First-principles data

Crystal & Space group & System & Method & Result \\
\hline
orthorhombic CaPtSi & Pnma & - & rev-vdW-DF2 & electronic density of states near the Fermi level (within about 0.4 eV) 0.454 states/eV per atom \\
CoNi3Mn4 & Im-3m & - & r2SCAN meta-GGA & E_form -0.31 eV atom⁻¹ \\
tetragonal V5B2C & I4/mcm & neutral vacant B site (Va_B), supercell of 32 atoms & r2SCAN meta-GGA & mean outward NN displacement Δr around the defect 0.030 Å; maximum displacement of a host atom from its unrelaxed position 0.131 Å \\
tetragonal RuCuAl4(1 0 1) slab & P4/nbm & 11.7-Å-thick slab & DFT (PBEsol) & electronic density of states near the Fermi level (within about 0.2 eV) 0.443 states/eV per atom \\
rhombohedral MgHfO3(10-11) slab & R-3 & 8.7-Å-thick slab & DFT-LDA & conduction band minimum below the vacuum level 3.14 eV \\
orthorhombic Fr3KCl4 & Cmmm & - & r2SCAN meta-GGA & bulk modulus K 15 GPa \\
Sr2SbBr & R-3m & (11-20) surface, 7.1 Å film & DFT (PBEsol) & surface energy σ 0.63 J/m² \\
CdMn2Br6 & - & neutral vacant Mn site (Va_Mn) in a sheet, supercell of 36 atoms & r2SCAN meta-GGA & net magnetic moment of the simulation cell (spin only) 33 Bohr magnetons; maximum atom-resolved spin moment 4.494 Bohr magnetons \\
rhombohedral AgCuF6 & R-3 & - & HISS & total magnetic moment per atom 0.00 μB/atom \\
trigonal VMo3Ga2C2(11-20) slab & P3m1 & 4.5-Å-thick slab & DFT (PBEsol) & workfunction 4.10 eV \\
monoclinic Cd4SnGeO8 & C2/m & neutral vacant O site (Va_O) (next to 3 Cd and 1 Sn), supercell of 28 atoms & HSE06 hybrid DFT & theoretical width of the largest electronic gap close to EF 1.050 eV; theoretical E_gap (HOMO-LUMO) 1.050 eV \\
monoclinic Sc4PSe2S & P2/m & Cl substitutional on S (Cl_S), 1 out of 4 & optB88-vdW & electronic density of states near the Fermi level (within about 0.4 eV) 0.499 states/eV per atom \\